{"formula": "tetragonal Co2Al2SiGe", "sg": "#99", "case": "superlattice with 1/1 periodicity", "xc": "PET-OMat-S (machine-learned potential)", "bulk modulus [GPa]": 135}
{"formula": "rhombohedral LiSmTeSe", "sg": "#160", "case": "superlattice with 1/1 periodicity", "xc": "PET-OMat-S (machine-learned potential)", "bulk modulus [GPa]": 35}
{"formula": "tetragonal SnGeO4", "sg": "#113", "case": "superlattice with 2/2 periodicity", "xc": "rigid-ion Morse (force field)", "bulk modulus [GPa]": 244}
{"formula": "orthorhombic Hf3Al", "sg": "#59", "xc": "MACE-MPA-0 (machine-learned potential)", "bulk modulus [GPa]": 113}
{"formula": "orthorhombic Ca6SnGeO2", "sg": "#51", "case": "superlattice with 2/2 periodicity", "xc": "SevenNet-l3i5+D3(BJ) (machine-learned potential)", "bulk modulus [GPa]": 70}
{"formula": "trigonal Cu3Ru3Ir2", "sg": "#164", "case": "superlattice with 2/2 periodicity", "xc": "PET-OMAD-S (machine-learned potential)", "bulk modulus [GPa]": 249}
{"formula": "Sr2MgZnP2F2", "sg": "P-4m2", "case": "1 + 1 superlattice", "xc": "WC", "bulk modulus [GPa]": 60}
{"formula": "hexagonal SrNiCuGe", "sg": "#186", "xc": "PET-OMat-S (machine-learned potential)", "bulk modulus [GPa]": 61}
{"formula": "Rb2K2AgAuP2", "sg": "Pm", "case": "2 + 2 superlattice", "xc": "PET-OMat-S (machine-learned potential)", "bulk modulus [GPa]": 19}
{"formula": "Sr2Au", "sg": "Fm-3m", "xc": "PET-OMat-S (machine-learned potential)", "bulk modulus [GPa]": 25}
{"formula": "Li2MnBr2Cl2", "sg": "Cmmm", "case": "1 + 1 superlattice", "xc": "PBEsol", "bulk modulus [GPa]": 24}
{"formula": "trigonal InGaP2", "sg": "#156", "case": "superlattice with 1/1 periodicity", "xc": "LDA", "bulk modulus [GPa]": 80}
{"formula": "BaMg2Pt", "sg": "Cmcm", "xc": "MACE-MPA-0 (machine-learned potential)", "bulk modulus [GPa]": 37}
{"formula": "CuBSeS", "sg": "P-4", "case": "2 + 2 superlattice", "xc": "SevenNet-0+D3(BJ) (machine-learned potential)", "bulk modulus [GPa]": 106}
{"formula": "tetragonal RhAuCd2In2", "sg": "#123", "case": "superlattice with 2/2 periodicity", "xc": "PBEsol", "bulk modulus [GPa]": 87}
{"formula": "rhombohedral SmInTeSe", "sg": "#160", "case": "superlattice with 1/1 periodicity", "xc": "PET-OMat-S (machine-learned potential)", "bulk modulus [GPa]": 29}
{"formula": "monoclinic CdHgRu4P2", "sg": "#12", "case": "superlattice with 2/2 periodicity", "xc": "PET-OMat-S (machine-learned potential)", "bulk modulus [GPa]": 138}
{"formula": "orthorhombic Zr2Co2Pd", "sg": "#71", "xc": "PET-OMat-S (machine-learned potential)", "bulk modulus [GPa]": 155}
{"formula": "orthorhombic Ti2TaWMo2Co2", "sg": "#25", "case": "superlattice with 1/1 periodicity", "xc": "MACE-MPA-0 (machine-learned potential)", "bulk modulus [GPa]": 194}
{"formula": "HfInN2", "sg": "P4/mmm", "case": "1 + 1 superlattice", "xc": "PBEsol", "bulk modulus [GPa]": 204}
{"formula": "CsAg2IBrCl", "sg": "Pmmn", "case": "2 + 2 superlattice", "xc": "SevenNet-l3i5 (machine-learned potential)", "bulk modulus [GPa]": 7}
{"formula": "tetragonal SrCu3Si", "sg": "#129", "xc": "SevenNet-0 (machine-learned potential)", "bulk modulus [GPa]": 74}
{"formula": "Sr2Ni2Cu2SiGe", "sg": "P3m1", "case": "1 + 1 superlattice", "xc": "PET-OMat-S (machine-learned potential)", "bulk modulus [GPa]": 65}
{"formula": "hexagonal BaSrO2", "sg": "#187", "case": "superlattice with 1/1 periodicity", "xc": "rigid-ion Morse (force field)", "bulk modulus [GPa]": 63}
{"formula": "MnRhZn2", "sg": "P4/mmm", "xc": "MACE-MPA-0 (machine-learned potential)", "bulk modulus [GPa]": 138}
{"formula": "tetragonal Mo2CoPt", "sg": "#139", "xc": "PET-OMat-S (machine-learned potential)", "bulk modulus [GPa]": 249}
{"formula": "LaYC4", "sg": "P4/nmm", "case": "2 + 2 superlattice", "xc": "PET-OMat-S (machine-learned potential)", "bulk modulus [GPa]": 99}
{"formula": "BaMg2AuCd", "sg": "I4mm", "xc": "SevenNet-0 (machine-learned potential)", "remark": "doubtful: it relaxed to a cell whose proportions differ from the given one's by over 8%", "bulk modulus [GPa]": 36}
{"formula": "hexagonal AlB2", "sg": "#191", "lab value": "bulk modulus 170 GPa", "xc": "PBEsol", "bulk modulus [GPa]": 191}
{"formula": "tetragonal RbKCu2C4", "sg": "#115", "case": "superlattice with 1/1 periodicity", "xc": "PET-OMat-S (machine-learned potential)", "bulk modulus [GPa]": 34}
{"formula": "tetragonal RuWO4", "sg": "#113", "case": "superlattice with 2/2 periodicity", "xc": "PBEsol", "bulk modulus [GPa]": 291}
{"formula": "PtAuAg2", "sg": "R-3m", "case": "1 + 1 superlattice", "xc": "MACE-MPA-0 (machine-learned potential)", "bulk modulus [GPa]": 131}